First-principles data

At the TASK level, oxygen interstitial near the heterointerface of an amorphous HfO$_{2}$ film on amorphous InGaZnO$_{4}$ (3.8 Å into a-HfO$_{2}$ from interface 1, q = +2: 3 Hf neighbours, q = -2: 1 Ga + 2 Hf + 1 In neighbours) (remark: one site in one model; the defect moves or rebonds away from this site; its depth differs with its charge; the same calculation in HSE06 missed its lab check) shows an effective correlation energy U (charge -1) of -1.67 eV. At the DFT-HSE06 level, a Ga dangling bond (backed by three N) near the interface of Si3N4 on GaN(1-100) (0.6 Å into the GaN from interface 1) (remark: one site in one model; this method failed its lab check on Si and SiC) shows an effective correlation energy U (charge 0) of 0.53 eV. At the HISS level, vacant Al site near the boundary between Al$_{2}$O$_{3}$ and Al$_{0.25}$Ga$_{0.75}$N(0001) (3.4 Å deep in Al$_{0.25}$Ga$_{0.75}$N from interface 1, the Ga-polar (0001) face of Al$_{0.25}$Ga$_{0.75}$N in contact with Al$_{2}$O$_{3}$, 4-fold N coordinated) (remark: one site in one model; a broken-symmetry spin state; the same calculation in HSE06 missed its lab check) shows an effective correlation energy U (charge 0) of 0.42 eV. According to DFT-HSE06, an As vacancy near the interface of pseudomorphic In0.5Al0.5As on In0.5Ga0.5As(001) (5.1 Å into the In0.5Al0.5As from interface 1, at a site bonded to 2 Al + 2 In) (remark: one site in one model; the defect moves or rebonds away from this site; includes a wider rearrangement of the stack; not converged with the cell's size; this method missed its lab check) has an effective correlation energy U (charge -2) of -0.20 eV. According to TASK, Ti on Hf's site near the interface of monoclinic HfO2(001) on amorphous SiO2 (depth 0.8 Å into m-HfO$_{2}$ measured from interface 2, 7 O neighbours) (remark: one site in one model; the same calculation in HSE06 missed its lab check) has an effective correlation energy U (charge -1) of 1.95 eV. According to HISS, a gallium vacancy near the interface of Si$_{3}$N$_{4}$ with the two polar faces of Al$_{0.25}$Ga$_{0.75}$N (3.9 Å into Al$_{0.25}$Ga$_{0.75}$N from interface 2, N-face Al$_{0.25}$Ga$_{0.75}$N (000$\bar{1}$) / Si$_{3}$N$_{4}$, 4-fold N coordination) (remark: one site in one model; a nearby site is lower; a lower state of another sort isn't counted; the defect moves or rebonds away from this site; the same calculation in HSE06 missed its lab check) has an effective correlation energy U (charge -1) of 0.26 eV. According to TASK, interstitial carbon near the interface between Si$_{4}$O$_{5}$N$_{2}$ and Si(001) (0.7 Å into the Si from interface 2, bonded to 1 H + 3 Si at charge +2, bonded to 3 Si at charge -2) (remark: one site in one model; includes a wider rearrangement of the stack; its rebonding leaves an atom further out short of a bond; not converged with the cell's size; the same calculation in HSE06 missed its lab check) has an effective correlation energy U (charge -1) of 0.11 eV. According to DFT-r2SCAN, carbon interstitial near the heterointerface of an amorphous HfO$_{2}$ film on amorphous InGaZn$_{4}$O$_{7}$ (1.1 Å into the amorphous InGaZn4O7 from interface 2, bonded to 3 O at charge +4, bonded to 1 In + 2 O at charge 0) (remark: one site in one model; includes a wider rearrangement of the stack; the defect moves or rebonds away from this site; not converged with the cell's size; its depth differs with its charge; the same calculation in HSE06 missed its lab check) has an effective correlation energy U (charge +2) of 2.02 eV and an effective correlation energy U (charge +1) of -2.00 eV. At the TASK level, N_O point defect close to the interface of amorphous HfO$_{2}$ on amorphous In$_{3}$GaZn$_{2}$O$_{8}$ (6.4 Å deep in the a-In$_{3}$GaZn$_{2}$O$_{8}$ layer measured from interface 1, bonded to 1 Ga, 2 In and 1 Zn) (remark: one site in one model; includes a wider rearrangement of the stack; the same calculation in HSE06 missed its lab check) shows an effective correlation energy U (charge +2) of 0.86 eV, an effective correlation energy U (charge +1) of -1.40 eV and an effective correlation energy U (charge 0) of 0.77 eV. At the HISS level, the C interstitial near the Al$_{2}$O$_{3}$/4H-SiC(0001) interface (1.7 Å into amorphous Al$_{2}$O$_{3}$ from interface 2 (C face, (000$\bar{1}$), of 4H-SiC), bonded to 1 Al + 2 O at charge 0 and to 2 Al + 1 O at charge -4) (remark: one site in one model; includes a wider rearrangement of the stack; its rebonding leaves an atom further out short of a bond; involves a charge that breaks a bond of the interface's own; the defect moves or rebonds away from this site; not converged with the cell's size; the same calculation in HSE06 missed its lab check) shows an effective correlation energy U (charge -1) of 0.14 eV and an effective correlation energy U (charge -2) of 2.23 eV. At the DFT-HSE06 level, an N vacancy near the interface of SiO$_{2}$ on the polar faces of GaN (3.2 Å deep in GaN from interface 2, the N-polar (000$\bar{1}$) face of GaN in contact with SiO$_{2}$, 4-fold Ga coordinated) (remark: one site in one model; not converged with the cell's size; this method missed its lab check) shows an effective correlation energy U (charge +2) of -0.14 eV and an effective correlation energy U (charge +1) of 2.24 eV. At the HISS level, interstitial H near SiO$_{2}$ on Si-strained Si$_{0.75}$Ge$_{0.25}$(110) (in Si$_{0.75}$Ge$_{0.25}$, 9.5 Å from interface 2, bonds to 2 Si in charge state +1, to 1 Si in charge state -1) (remark: one site in one model; the same calculation in HSE06 missed its lab check) shows an effective correlation energy U (charge 0) of -0.50 eV. At the DFT-r2SCAN level, a Si monovacancy near the interface between SiO$_{2}$ and Si(111) (Δz = 0.7 Å into Si from interface 2, bonded to 1 O, 3 Si) (remark: one site in one model; not converged with the cell's size; the same calculation in HSE06 missed its lab check) shows an effective correlation energy U (charge 0) of 1.79 eV and an effective correlation energy U (charge -1) of 0.45 eV. At the HSE06 (relaxed in HSE06) level, N on O's site in amorphous InGaZnO4 of low density (4.75 g/cm³) (at an O site originally bonded to Ga at 1.84 Å, In at 2.04 Å, In at 2.11 Å) (remark: a learned potential made the glass; not checked against measurements, and a related check on crystals missed; one site in one model) shows an effective correlation energy U of -0.23 eV. According to HSE06 (relaxed in HSE06), O at an interstitial site in amorphous In-Zn oxide (In:Zn = 1:3 at. ratio) (site in which it sits as a peroxide ion with charge 0, the two O atoms having Zn neighbours at 1.94, 2.08, 2.15 Å and at 1.99, 2.14, 2.29 Å respectively) (remark: a learned potential made the glass; not checked against measurements, and a related check on crystals missed; one site in one model; includes a lasting rearrangement of the glass; a lower form of another sort isn't counted) has an effective correlation energy U of -1.42 eV. At the HISS level, a Ge monovacancy near the interface between SiO$_{2}$ and Ge(001) (3.4 Å into Ge from interface 1, 4-fold Ge-coordinated site) (remark: one site in one model; not converged with the cell's size; the same calculation in HSE06 missed its lab check) shows an effective correlation energy U (charge -2) of 0.58 eV and an effective correlation energy U (charge -3) of 0.36 eV. According to TASK, oxygen interstitial near the heterointerface of an amorphous La$_{2}$O$_{3}$ film on amorphous SiO$_{2}$ (depth 2.7 Å in a-La$_{2}$O$_{3}$ from interface 1, q = 0: 2 La and 1 O neighbours, q = -2: 3 La and 1 Si neighbours) (remark: one site in one model; includes a wider rearrangement of the stack; the defect moves or rebonds away from this site; not converged with the cell's size; the same calculation in HSE06 missed its lab check) has an effective correlation energy U (charge -1) of -0.75 eV. According to TASK, hydrogen interstitial near the heterointerface of an amorphous HfO$_{2}$ film on amorphous In$_{2}$O$_{3}$ (on the a-In$_{2}$O$_{3}$ side, 3.2 Å from interface 1, bonds: 1 O at charge +1, 1 In at charge -1) (remark: one site in one model; includes a wider rearrangement of the stack; not converged with the cell's size; the same calculation in HSE06 missed its lab check) has an effective correlation energy U (charge 0) of -6.05 eV. At the DFT-r2SCAN level, an O vacancy near the interface of nitrided SiO2 on 4H-SiC(11-20) (5.3 Å into the amorphous SiO2 from interface 1, at a site bonded to 2 Si) (remark: one site in one model; the same calculation in HSE06 missed its lab check) shows an effective correlation energy U (charge +1) of -0.82 eV. At the HISS level, O at an interstitial site in amorphous Ga-Zn oxide (Ga:Zn = 5:1 at. ratio) (site whose relaxed q = 0 state is a peroxy group, bonds in Å: first O to Ga 1.98 and Zn 2.02, second O to Ga 1.89 and Zn 2.06) (remark: a learned potential made the glass; not checked against measurements, and a related check on crystals missed; a single hole may be bound too weakly; one site in one model; includes a lasting rearrangement of the glass) shows an effective correlation energy U of -1.07 eV. At the HISS level, La_Al point defect close to the interface of amorphous Al$_{2}$O$_{3}$ on amorphous InGa$_{3}$Zn$_{2}$O$_{8}$ (a-InGa$_{3}$Zn$_{2}$O$_{8}$ side, 0.4 Å from interface 1, site with 5 O nearest neighbors) (remark: one site in one model; includes a wider rearrangement of the stack; involves a charge at which the stack's own anions bond to each other; not converged with the cell's size) shows an effective correlation energy U (charge +1) of -2.17 eV. At the HSE06 (relaxed in HSE06) level, O at an interstitial site in amorphous In-Zn oxide (In:Zn = 2:1 at. ratio) (site where the 0 charge state forms a peroxide anion, each O coordinated to two In, at 2.21 and 2.37 Å for one O and 2.18 and 2.18 Å for the other) (remark: a learned potential made the glass; not checked against measurements, and a related check on crystals missed; one site in one model; includes a lasting rearrangement of the glass) shows an effective correlation energy U of -1.30 eV. At the DFT-HSE06 level, interstitial hydrogen near the interface between HfSiO$_{4}$ and Si(001) (0.1 Å into the Si from interface 2, the lower (001) face of Si against HfSiO4, bonded to 1 O at charge +1, bonded to 1 Si at charge -1) (remark: one site in one model; its rebonding leaves an atom further out short of a bond; this method missed its lab check) shows an effective correlation energy U (charge 0) of -0.55 eV. According to DFT-HSE06, a Si monovacancy near the interface between Al$_{2}$O$_{3}$ and Si(001) (3.0 Å into the Si from interface 2, the lower (001) face of Si against Al2O3, at a site bonded to 4 Si) (remark: one site in one model; includes a wider rearrangement of the stack; a broken-symmetry spin state; this method missed its lab check) has an effective correlation energy U (charge -1) of 0.12 eV.